According to PET-MAD-S 1.6 (machine-learned potential), vanadium aluminum carbide MAX phase has a lowest zone-centre optic mode frequency (negative when imaginary) of 107.5 1/cm.